First-principles data

| Crystal | Space group | Case | Method | Remark | Result |
|---|---|---|---|---|---|
| alpha-aluminum oxide | R-3c | interstitial Ta (Ta(i)), net spin 1 μB at charge 0 and 2 μB at charge -1, in a metastable form at charge 0 | DFT-r2SCAN | one charge is never the lowest (negative U); the spin is unsure; such energies were too low in their lab check | vertical optical transition energy for electron ionization at q = -1 2.81 eV; vertical transition energy for radiative hole capture, initial charge state -1 4.34 eV |
| Ge(111) terminated with 1 ML H (one per top Ge atom) and loaded with 1.6 HF/nm² | - | 1.25 nm² cell | r2SCAN+rVV10 | a rebuilt layer, which a real surface needn't reach; from a provisional projection | mean ICOHP per F-H bond, added F with 1 H neighbors -9.07 eV; avg. F-H bond order from ICOBI, added F on 1 H 0.64 |
| rhombohedral LaAlO$_3$ | - | Bi at the Al position, most favourable atomic arrangement for each defect charge | DFT-HSE06 | rough, as the host's stress is far from linear; not checked against measurements | minimum principal component of the elastic dipole tensor, charge state +2, Fermi level at the valence band maximum (positive for expansion) 22.1 eV; elastic dipole tensor, middle principal component, q = +2, E_F at VBM, positive if the defect expands the lattice 25.4 eV; largest elastic dipole eigenvalue at charge +2, Fermi energy at the valence-band maximum (positive if the lattice expands) 25.4 eV |
| zircon-type hafnium silicate | - | Al–Si defect pair (Al(Si)–Si(Hf)), charge 0, spin 1/2, about C1 symmetry, nucleus: Si with 4 O at 1.57 to 1.64 Å, 2.77 Å from the atom with the most spin | DFT-HSE06 | a lower, rearranged state exists; the isotropic part lacks core polarization | ²⁹Si a_iso 16.4 MHz; anisotropic ²⁹Si hyperfine constant b (A∥ = a + 2b) 0.60 MHz |
| B4 zinc oxide | - | Ag–Na defect pair (Ag(Zn)–Na(Zn)), in its lowest form at each charge | DFT-HSE06 | the pair may not be bound; not checked against measurements | thermodynamic transition level ε(-1/-2) relative to the valence band maximum at a hydrostatic volumetric strain of -1.5% 1.882 eV; thermodynamic transition level ε(-1/-2) relative to the valence band maximum at a hydrostatic volumetric strain of +1.5% 1.849 eV; Fermi level above E_V at which the stable charge state changes between -1 and -2, with -2% biaxial strain in the (001) plane 1.921 eV; Fermi level above E_V at which the stable charge state changes between -1 and -2, for the lowest-energy defect orientation at -1% strain under uniaxial stress along [100] 1.857 eV; Fermi level above E_V at which the stable charge state changes between -1 and -2, for the lowest-energy defect orientation at +1% strain under uniaxial stress along [100] 1.852 eV |
| Mg_2 on clean W-terminated WC(0001) | - | lowest form found, unreacted with the surface | RPBE | the same calculation in r2SCAN+rVV10 missed its lab check | per-atom dissociation energy of the supported cluster into isolated adatoms 0.15 eV; energy cost of splitting off one atom as an isolated adatom 0.30 eV; formation energy per atom with respect to bulk metal -0.10 eV; average binding energy per atom of the supported cluster, free-atom reference (positive = bound) 1.43 eV |
| InGaZnO4 in a low-density amorphous state at 5.24 g/cm³ | - | In atom (bonded to 4 O; 3.14 Å from the defect) at an O vacancy with one H 2.1 Å away (charge -1; as H on metal; the missing O was bonded to 2 Ga and 1 Zn; the metals nearest to the vacant site are Ga at 1.4 Å, Ga at 1.4 Å, Zn at 1.9 Å, Ga at 3.8 Å and In at 3.8 Å) | DFT-r2SCAN | such values missed their lab check, which had only other elements; a learned potential made the glass; metals trap two of the electrons, and in HSE06 such forms are almost never as stable as charge +1 | C_Q (e²qQ/h) of ¹¹⁵In 227 MHz; asymmetry parameter of the nuclear quadrupole interaction 0.50 |
| bixbyite indium(III) oxide | - | Ir on the In site (Ir(In)), on the In site with 6 O neighbours at a mean 2.18 Å, net spin 3 μB at charge +3 and 2 μB at charge +2 | HSE06 + one-dimensional multiphonon theory | from an extrapolated curve; other routes probably dominate; such values missed their lab check badly, and real capture can be far faster | σ_n (direct multiphonon, 300 K, q = +3) 3.7e-23 cm²; σ_n (direct multiphonon, 150 K, q = +3) 4.2e-24 cm²; σ_n (direct multiphonon, 450 K, q = +3) 5.4e-22 cm²; direct multiphonon electron capture coefficient at room temperature for the defect in charge state +3 9.3e-16 cm³/s; activation energy of the electron capture cross-section near 300 K, charge state +3 0.14 eV |
| monoclinic HfO2 | P21/c | C on O's site next to Nb on Hf's site, charge 0, spin 1/2, on the O site with 4 Hf at a mean 2.20 Å, about C1 symmetry, nucleus: O with 3 Hf at 2.12 to 2.26 Å and 1 Nb at 2.30 Å, 2.61 Å from the atom with the most spin | DFT-HSE06 | this charge is never the stable one | ¹⁷O A_iso -16.0 MHz; uniaxial hyperfine constant b of the oxygen-17 nucleus (A∥ = a + 2b) -4.75 MHz; ¹⁷O C_Q -1.51 MHz; nuclear quadrupole coupling asymmetry η 0.49; net spin within the atom's Voronoi cell 0.030 electrons; s contribution to the site's PAW-sphere spin magnetisation 0.002 electrons |
| single free-standing layer of hexagonal BN | - | one impact of a neutral 5 eV H atom, incident along the normal, aimed at a point 0.1 Å from the highest B atom, on a line that passes 0.10 Å from B at the top and 1.38 Å from N at the top, slab at 0 K | r2SCAN molecular dynamics | one trajectory, not a mean | max. H depth relative to the highest host atom (positive below, negative above) -0.82 angstrom; shortest distance reached between the projectile and any boron atom 0.83 angstrom; shortest distance reached between the projectile and any nitrogen atom 1.61 angstrom; maximum B recoil energy in the slab 0.55 eV; maximum N recoil energy in the slab 0.14 eV |
| nitrided SiO2 on the polar faces of 4H-SiC | - | C atom (bonded to 2 H at 1.08 to 1.10 Å and 2 Si at 1.94 to 1.98 Å; bonded to the added H; 0.7 Å into the amorphous SiO2 from the interface at the Si face (0001) of 4H-SiC) at interstitial H (charge 0; spin moment 1 μB; 1.1 Å into the amorphous SiO2 from the interface at the Si face (0001) of 4H-SiC) in a stack | HSE06 ΔSCF | atoms' shifts narrowly missed their lab check; one small model of the interface; the mean of any spin-split line | C 1s core-level shift relative to the same atom in the defect-free structure -0.37 eV |
| AlN(10-10), with one NH2 on each top Al and one H on each top N | - | band of the rock of NH2 bonded to Al and Hf (mixed with the antisymmetric Al-N stretch of NH bonded to three Al; one mode per cell) at the reacting site after the step N-H* + N-Hf(NH2)3* → (N)2Hf(NH2)2* + NH3 (earlier: HfCl4 binds at N-H and loses Cl as HCl, then NH3 replaces the grafted group's Cl with NH2, releasing HCl (three times)), 0.9 nm² cell | r2SCAN+rVV10 | not checked against measurements; the product may have lower forms | IR intensity per cell with the field normal to the surface 0.0 km/mol |
| Al(N(CH3)2)2(iPr-amd) adsorbed on Al-terminated Ni2Al3(10-11) | - | iPr-amd: N,N'-diisopropylacetamidinate | rev-vdW-DF2 | this method missed its lab check | adsorbate binding energy (negative = attractive) -2.52 eV; ΔE_form (ref. Al(s), CH4(g), NH3(g), H2(g)) 6.26 eV |
| Mo(110) with no preadsorbed species | - | band of the symmetric Mo-C stretch of CH bonded to two C and Mo (one mode per cell) at the reacting site after the step aniline → NHPh* + H* (aniline dissociates at a bond to H), 1.1 nm² cell | rev-vdW-DF2 | such values missed their lab check in r2SCAN+rVV10; the product may have lower forms | vibrational frequency in the harmonic approximation 342 cm-1 |
| amorphous phase of In-Ga-Zn-O with 1:3:2 cation stoichiometry | - | O atom (bonded to 2 In and 1 Ga; 3.39 Å from the defect) at an O vacancy (charge +2; the missing O was bonded to 1 In, 1 Ga and 2 Zn; nearest metals Ga at 2.0 Å, Zn at 2.1 Å, Zn at 2.5 Å, In at 2.7 Å and Ga at 3.5 Å) | HSE06 on r2SCAN geometries | such values missed their lab check; a learned potential made the glass; includes a lasting rearrangement of the glass; the sign means little, as η is near 1 | ¹⁷O quadrupole coupling C_Q (eQV_zz/h) 4.72 MHz |
| tetragonal P42/nmc Hf0.75Zr0.25O2 with Ti substituting 3.12% of the cations | - | stress-free, one quasi-random Hf23Zr8TiO64 cell | DFT-PBEsol | not checked against measurements | average high-frequency dielectric constant ε_∞ 5.33 |
| B on Si's site near the interface of SiO2 on Si(001) (model 2) | - | 0.6 Å into the amorphous SiO2 from interface 1 | HISS | one site in one model; the same calculation in HSE06 missed its lab check | +1/0 trap level above the silicon valence band edge 0.37 eV; 0/-1 trap level above the silicon valence band edge 1.25 eV |
| clean monoclinic ZrO2(001) surface | - | etch step PF3(g) → F (on 2 Zr) + PF2 (on 1 O and 1 Zr), with the surface's Zr-O parted (PF3 breaking its P-F bond), 1.07 nm² cell | rev-vdW-DF2//r2SCAN+rVV10 | not checked against measurements; the surface is metastable, as it has a lower form | adsorption energy E_ads prior to reaction, with negative values for exothermic adsorption -0.63 eV; E(product) − E(separated reactants) -2.75 eV |
| beta-Ga2O3 | C2/m | Sn on Ga's site next to interstitial O, charge 0, spin 1/2, on the Ga site with 6 O at a mean 2.00 Å, about C1 symmetry, nucleus: Ga with 5 O at 1.86 to 2.01 Å, 2.01 Å from the atom with the most spin | DD-PBE0 on HSE06 geometries | this charge is never the stable one; the isotropic part lacks core polarization | ⁶⁹Ga isotropic hyperfine coupling -82.8 MHz; axial hyperfine coupling constant b of ⁶⁹Ga (with A∥ = a + 2b) -1.86 MHz |
| diamond cubic silicon | - | interstitial Ta (Ta(i)), charge +2, 3 unpaired electrons | DFT-PBEsol | - | on-site IFC of Ta (isotropic) 15.7 eV/Å² |
| α-cristobalite SiO2(101) with 4.9 single silanols per nm² | - | reaction O-H* + SiHMe(OEt)2 → O-SiHMe(OEt)* + EtOH (first ligand exchange), 1.63 nm² cell | HSE06-D3(BJ)//r2SCAN+rVV10 with a CCSD(T) cluster correction | not checked against measurements | binding energy of the reactant to the surface (negative if bound) -1.07 eV; reaction energy from separated reactants to separated products -0.68 eV; energy of the adsorbed products relative to the separated reactants, prior to desorption -1.11 eV; volatile by-product desorption energy 0.43 eV |
| pristine RuO2(110) | - | ordered monolayer of the phosphonic acid C18H39O3P (R-PO(OH)2 → RPO3H* + H*, R = octadecyl, H* on a surface anion), 3.4 molecules per nm², 2 per cell | optB88-vdW on rev-vdW-DF2 geometries | not checked against measurements; r2SCAN+rVV10's magnetism here may be an artefact; noisy by about 0.05 eV | bare-substrate work function 5.76 eV |
| GaN (10-10) surface, otherwise clean | - | reaction NH3(g) + C2H5* → NH2* + C2H6(g) (exchange with a surface group; the molecule's H atom bonds to the surface group's C atom, and the rest of the molecule stays on the surface) at a surface Ga atom, a neighbouring N bears H, 1.32 nm² cell | rev-vdW-DF2//r2SCAN+rVV10 | not checked against measurements | E_ads of the unreacted molecule (negative = bound) -1.52 eV; reaction energy from separated reactants to separated products -0.46 eV; ΔE_rxn from the separated reactants to the adsorbed products, prior to desorption -0.19 eV |
| BH3 on F/Ir(211) at an F precoverage of 14.6 atoms/nm² | - | 1.09 nm² cell | rev-vdW-DF2 | this method missed its lab check on clean surfaces; the layer rearranges into a higher form than its reference, and a lower one may exist; the layer has a lower arrangement that the search missed | adsorbate binding energy (negative = attractive) -1.71 eV |
| gaseous NiF(iPr-amd) | - | name: (N,N'-diisopropylacetamidinato)fluoronickel | binary-encounter-Bethe (BEB) theory on G0W0 levels//ωB97X-D3(BJ) | not checked against measurements | total electron impact ionisation cross-section at 70 eV 29.5 Å²; total electron impact ionisation cross-section at 100 eV 29.7 Å²; total electron impact ionisation cross-section at 200 eV 24.9 Å²; total electron impact ionisation cross-section at 500 eV 15.4 Å²; total electron impact ionisation cross-section at 1000 eV 9.59 Å² |
| Co (cobalt) | P63/mmc | isolated 3.96 nm thick (0001) slab, 20 atomic layers | DFT-PBEsol | - | density of states at the Fermi level 0.853 states/(eV atom) |
| Ia-3 phase of In2O3 with iodine incorporated at 2.08% of its oxygen sites (9.5×10²⁰ dopants per cm³) | - | periodic array of neutral dopants, at the undoped r2SCAN lattice, no spin-orbit coupling | TASK on r2SCAN geometries | not checked against measurements | Fermi velocity relative to that of the undoped band, corrected for supercell zone folding 0.99; spectral weight retained by the unfolded band at E_F 94 %; projection of the band onto I atoms at the Fermi surface 1.5 %; projection of the pristine host band onto the atom the dopant replaces, at the Fermi surface 0.9 % |
| B1-phase Al0.75Sc0.25N with Mg occupying 4.17% and Hf occupying 4.17% of cation sites | - | stress-free, one quasi-random Al32Sc12Hf2Mg2N48 cell | DFT-r2SCAN | the same calculation in r2SCAN+rVV10 missed its lab check | ΔE vs. wurtzite (B4) 164.2 meV per formula unit |
| dissociation of adsorbed SiH3Cl into SiH3* and Cl* on Si-terminated NbSi2(10-12) bearing 7.8 CH3 per nm² | - | 1.53 nm² cell | harmonic transition-state theory on rev-vdW-DF2 | this method missed its lab check on clean surfaces' barriers; the barrier may be too high, as the path starts above the reactants' lowest state; the surface itself rearranges; the layer rearranges into a higher form than its reference, and a lower one may exist; may include a further rebuilding of the surface; the barrier may be too low, as DFT didn't follow the whole path | log10(reaction probability per collision from the gas) at 300 °C, site blocking by the layer ignored -8.8 |
| α-quartz germania | P3121 | N on the O site (N(O)), net spin 1 μB at charge +2 and 2 μB at charge +1, in a metastable form at charge +1 | DD-r2SCAN | it has rearranged away from the named sites; the same atoms are lower as another defect; such barriers missed their lab check, and real ones can be far lower | Marcus barrier for conduction-band electron capture by the +2 charge state 0.42 eV; classical hole capture barrier at charge +1 from the configuration coordinate diagram 0.95 eV; Marcus activation energy for hole capture by the defect in charge state +1 0.27 eV |
| cyclo[CCCH2CHCHCHCHCH2] on Al/Cu-terminated (101)-oriented theta-CuAl2 | - | - | r2SCAN+rVV10//rev-vdW-DF2 | the same calculation in rev-vdW-DF2 missed its lab check | formation energy ΔE_f with respect to gaseous CH4 and H2 10.28 eV |
| MoO2I* → MoO2* + I* on the Si-terminated Mo5Si3(110) surface | - | - | harmonic transition-state theory on rev-vdW-DF2 | this method missed its lab check on barriers; an earlier saddle may be higher; no saddle, and the path may rise further | log10 of the rate constant of the forward reaction in s⁻¹ at 200 °C 9.9; log10 of the rate constant of the forward reaction in s⁻¹ at 300 °C 10.4; log10 of the rate constant of the forward reaction in s⁻¹ at 400 °C 10.8; log10 of the reverse rate coefficient in s⁻¹ per surface site at 300 °C, for unit coverages of the reacting species 10.4 |